First-principles data

Calculations on TaMoN2 [No. 164] with GGA-PBEsol yield a near-Fermi-level density of states (DOS, window half-width ≈ 0.2 eV) of 0.397 states/eV per atom and a mean Fermi velocity ⟨vF⟩ of 6.083 10⁵ m/s.
With GGA-PBEsol, we obtain for the (100) surface of MnP-type NiSi [Pnma] (10.3 Å film) a near-Fermi-level density of states (DOS, window half-width ≈ 0.2 eV) of 0.411 states/eV per atom.
Calculations on Ta2W2CN3 [No. 156] with GGA-PBEsol yield a near-Fermi-level density of states (DOS, window half-width ≈ 0.2 eV) of 0.251 states/eV per atom, a G_VRH of 231.0 GPa, a Young's modulus (Voigt–Reuss–Hill average) of 575.9 GPa, an elastic tensor component C11 of 679.5 GPa, an elastic tensor component C12 of 201.4 GPa and an elastic tensor component C13 of 211.3 GPa.
With GGA-PBEsol, we obtain for a film, in (11-20) orientation, of AuAg (approx. thickness 7 Å, Pt instead of the outermost Ag) (remark: doubtful) a near-Fermi-level density of states (DOS, window half-width ≈ 0.2 eV) of 0.367 states/eV per atom.
With GGA-PBEsol, we obtain for the (11-20) surface of CoAg [P-6m2] (5.3 Å film) a near-Fermi-level density of states (DOS, window half-width ≈ 0.2 eV) of 1.083 states/eV per atom, a spin polarisation near the Fermi level of -66.42 % and a maximum local spin moment of 1.843 Bohr magnetons.
Calculations on a film, in (0001) orientation, of Al (approx. thickness 12 Å, Ge instead of the outermost Al) with r²SCAN (remark: doubtful) yield a near-Fermi-level density of states (DOS, window half-width ≈ 0.2 eV) of 0.387 states/eV per atom.
With GGA-PBE, we obtain for Fe4Co [No. 87] a near-Fermi-level density of states (DOS, window half-width ≈ 0.2 eV) of 0.592 states/eV per atom, a spin polarisation near the Fermi level of 7.91 % and a maximum local spin moment of 2.546 Bohr magnetons.
Calculations on the (11-20) face of MoRu [No. 187] (12.3 Å slab) with GGA-PBEsol yield a near-Fermi-level density of states (DOS, window half-width ≈ 0.2 eV) of 0.904 states/eV per atom.
With GGA-PBEsol, we obtain for a film, in (010) orientation, of FeSb2 (approx. thickness 13 Å, As instead of the outermost Sb) a near-Fermi-level density of states (DOS, window half-width ≈ 0.2 eV) of 0.633 states/eV per atom, a spin polarisation near the Fermi level of -9.57 % and a maximum local spin moment of 0.909 Bohr magnetons.
Calculations on a film, in (11-20) orientation, of Ag (approx. thickness 7 Å, Au instead of the outermost Ag) with GGA-PBE (remark: doubtful: the k-mesh, or the interpolation on it, may be too coarse) yield a near-Fermi-level density of states (DOS, window half-width ≈ 0.2 eV) of 0.253 states/eV per atom.
Calculations on hcp Cu with GGA-PBE yield a near-Fermi-level density of states (DOS, window half-width ≈ 0.2 eV) of 0.321 states/eV per atom.
With revPBE, we obtain for a film, in (111) orientation, of NiSi2 (approx. thickness 12 Å, V instead of the outermost Si) a near-Fermi-level density of states (DOS, window half-width ≈ 0.2 eV) of 0.583 states/eV per atom, a spin polarisation near the Fermi level of 75.12 % and a maximum local spin moment of 1.631 Bohr magnetons.
With GGA-PBEsol, we obtain for the (001) surface of TiAu2 [I4/mmm] (8.5 Å film) a near-Fermi-level density of states (DOS, window half-width ≈ 0.2 eV) of 1.157 states/eV per atom, a spin polarisation near the Fermi level of 12.37 % and a maximum local spin moment of 0.134 Bohr magnetons.
With rSCAN, we obtain for the (001) face of Pd (15.5 Å slab) a near-Fermi-level density of states (DOS, window half-width ≈ 0.2 eV) of 2.015 states/eV per atom.
With GGA-PBE, we obtain for the (010) face of Ti2GeSi3 [No. 13] (8.3 Å slab) a near-Fermi-level density of states (DOS, window half-width ≈ 0.2 eV) of 0.565 states/eV per atom.
With revPBE, we obtain for the (110) face of MgAg [No. 221] (6.9 Å slab) (remark: doubtful) a near-Fermi-level density of states (DOS, window half-width ≈ 0.2 eV) of 0.365 states/eV per atom.
With GGA-PBEsol, we obtain for Sn3Ge [C2/c] a near-Fermi-level density of states (DOS, window half-width ≈ 0.2 eV) of 0.502 states/eV per atom.
Calculations on the (11-20) face of Ca2N [No. 166] (5.3 Å slab) with r²SCAN+rVV10 yield a near-Fermi-level density of states (DOS, window half-width ≈ 0.2 eV) of 0.573 states/eV per atom.
With GGA-PBEsol, we obtain for the (001) face of CuAl4 [No. 87] (7.9 Å slab) a near-Fermi-level density of states (DOS, window half-width ≈ 0.2 eV) of 0.306 states/eV per atom.
Calculations on the (10-10) face of BaTl2 [No. 194] (9.1 Å slab) with DFT-LDA yield a near-Fermi-level density of states (DOS, window half-width ≈ 0.2 eV) of 1.063 states/eV per atom.
With optB88-vdW, we obtain for HfTiGe2Si2 [F222] a near-Fermi-level density of states (DOS, window half-width ≈ 0.2 eV) of 0.348 states/eV per atom.
Calculations on LiC6 [No. 191] with MS2 yield a near-Fermi-level density of states (DOS, window half-width ≈ 0.2 eV) of 0.151 states/eV per atom.
Calculations on an isolated sheet of MoSeTe [No. 6] (layer number N = 1) with PBE+D3(BJ) yield a near-Fermi-level density of states (DOS, window half-width ≈ 0.2 eV) of 0.283 states/eV per atom.
Calculations on MnFe2Co [P4mm] with DFT-LDA yield a near-Fermi-level density of states (DOS, window half-width ≈ 0.2 eV) of 0.839 states/eV per atom, a mean Fermi velocity ⟨vF⟩ of 2.275 10⁵ m/s, a spin polarisation near the Fermi level of 45.70 % and a maximum local spin moment of 2.640 Bohr magnetons.
Calculations on the (001) face of Mo (7.8 Å slab) with GGA-PBEsol yield a near-Fermi-level density of states (DOS, window half-width ≈ 0.2 eV) of 1.379 states/eV per atom.
With GGA-PBEsol, we obtain for the (001) face of rock salt HfC (11.5 Å slab) a near-Fermi-level density of states (DOS, window half-width ≈ 0.2 eV) of 0.147 states/eV per atom.
Calculations on TaC [F-43m] with rev-vdW-DF2 yield a near-Fermi-level density of states (DOS, window half-width ≈ 0.2 eV) of 0.358 states/eV per atom and a mean Fermi velocity ⟨vF⟩ of 6.957 10⁵ m/s.
With GGA-PBE, we obtain for the (001) surface of HfTa2C3 [Immm] (19.2 Å film) a near-Fermi-level density of states (DOS, window half-width ≈ 0.2 eV) of 0.284 states/eV per atom.
Calculations on Li2AuNiO4 [I-4m2] with r²SCAN yield a near-Fermi-level density of states (DOS, window half-width ≈ 0.2 eV) of 0.269 states/eV per atom.
Calculations on the (100) face of CaRuO3 [No. 62] (11.1 Å slab) with GGA-PBEsol yield a near-Fermi-level density of states (DOS, window half-width ≈ 0.2 eV) of 0.651 states/eV per atom, a spin polarisation near the Fermi level of -12.97 % and a maximum local spin moment of 0.827 Bohr magnetons.
With GGA-PBEsol, we obtain for the (101) face of tetragonal BaFe2As2 [No. 139] (7.5 Å slab) (remark: doubtful) a near-Fermi-level density of states (DOS, window half-width ≈ 0.2 eV) of 1.056 states/eV per atom.
Calculations on a film, in (100) orientation, of TiSi (approx. thickness 7 Å, Zr instead of the outermost Ti) with GGA-PBEsol yield a near-Fermi-level density of states (DOS, window half-width ≈ 0.2 eV) of 0.590 states/eV per atom.